- β-ZrF4(100) with one added ZrF4 unit, reaction Zr(NH2)4* → Zr(NH2)4(g) at the added Zr atom (originally bonded to 6 F), 1.54 nm² cell: rev-vdW-DF2//r2SCAN+rVV10 (remark: not checked against measurements; a state may be metastable) energy cost of releasing the etch product from the surface into the gas phase 3.21 eV
- unpassivated θ-TaN(0001), Ta-terminated, ordered monolayer of the phosphonic acid C18H39O3P (R-PO(OH)2 → RPO3H* + ½ H2, R = octadecyl), 3.84 molecules per nm², 2 per cell: BEEF-vdW on rev-vdW-DF2 geometries (remark: not checked against measurements) WF of the uncoated surface 5.25 eV
- surface-hydroxylated m-HfO2(-111) (2.3 OH_t and 2.3 OH_br per nm²), C atom (in COS; bonded to O and S, and to O of the surface) of reacted COS (turned into CHO2S (with OH from the slab, on Hf)), coverage 0.76 per nm²: PBEsol ΔSCF on r2SCAN+rVV10 geometries (remark: its lab check passed, but had no case like this; other products may be lower; less sure, as electrons probably drifted into a level that the hole pulls down) C 1s BE (vs. E_vac of the adsorbate-free surface, one-point calibration to experiment) 293.98 eV
- amorphous In-Ga-Zn-O (In:Ga:Zn = 2:3:1), H atom (of a hydroxyl; nearest O at 0.971 and 2.47 Å; its O has Ga at 2.18 Å (which has 5 O), In at 2.21 Å (6 O), In at 2.45 Å (4 O)) at interstitial H (charge -1; as a hydroxyl; nearest metals Ga at 2.5 Å, In at 2.7 Å, Ga at 2.9 Å, In at 2.9 Å and Ga at 3.1 Å): LAK on r2SCAN geometries (remark: such values missed their lab check, which had only other elements; a learned potential made the glass; metals trap two of the electrons, and in HSE06 such forms are almost never as stable as charge +1) ²H C_Q 0.292 MHz, EFG asymmetry parameter η 0.02
- alpha-Al2O3 [R-3c], Cl on O's site next to Si on Al's site, in its lowest form at each charge: HSE06 hybrid DFT (remark: the pair may not be bound; not checked against measurements) E_f(strained) − E_f(unstrained) for q = +2 at EF = E_VBM, hydrostatic ΔV/V0 = -1.5% 251 meV, E_f(strained) − E_f(unstrained) for q = +2 at EF = E_VBM, hydrostatic ΔV/V0 = +1.5% -246 meV, E_form(ε_biax = -2%) − E_form(ε_biax = 0), (001) plane, q = +2, EF = EV 619 meV, E_form(ε_biax = +2%) − E_form(ε_biax = 0), (001) plane, q = +2, EF = EV -174 meV, ΔE_form (-1% strain, uniaxial stress ∥ [100], q = +2, EF at VBM, most stable orientation) 96 meV, ΔE_form (+1% strain, uniaxial stress ∥ [100], q = +2, EF at VBM, most stable orientation) -38 meV
- wurtzite AlN with C on 4.17% of the anion sites and O on 4.17% of the anion sites, stress-free, Al48C2N44O2 cell, lowest unconstrained path found for polarization reversal in 48 formula units: GGA-PBEsol (remark: not checked against measurements) polarization reversal barrier 83.5 meV per formula unit
- amorphous In-Ga-Zn oxide (In:Ga:Zn = 1:1:2), Zn atom (bonded to 4 O; 3.84 Å from the defect) at an O vacancy holding one H (charge -1; as H on metal; the missing O was bonded to 1 In, 1 Ga and 2 Zn; nearest metals In at 2.0 Å, Zn at 2.0 Å, Zn at 2.1 Å, Ga at 2.2 Å and Zn at 3.4 Å): r2SCAN meta-GGA (remark: such values missed their lab check; a learned potential made the glass; metals trap two of the electrons, and in HSE06 such forms are almost never as stable as charge +1) ⁶⁷Zn quadrupole coupling C_Q (eQV_zz/h) 24.7 MHz, EFG asymmetry parameter η 0.58
- reaction Ti(N(CH3)2)2Cl2* → Ti(N(CH3)2)Cl2* + N(CH3)2* on Si-terminated C54-TiSi2(111) precovered with 8.8 Cl per nm², 1.36 nm² cell: rev-vdW-DF2 (remark: this method missed its lab check on clean surfaces' barriers; the surface itself rearranges; counts from the reactant's rearranged layer; the top may be too high, as its layer is in a higher form than the reactant's; the search may have missed a lower arrangement of the layer; may include a further rebuilding of the surface; DFT didn't follow the whole path) Ea,app (from the gas-phase reactant) 3.18 eV